Simulation summary

| Crystal | Space group | Functional | Ba 5d partial density of states at the Fermi level per eV per Ba atom | Cu 3d partial density of states at the Fermi level per eV per Cu atom | Sn 5s partial density of states at the Fermi level per eV per Sn atom | Sn 5p partial density of states at the Fermi level per eV per Sn atom |
|---|---|---|---|---|---|---|
| BaMgCuSn2 | I-4m2 | r²SCAN | 0.27 | 0.10 | 0.019 | 0.41 |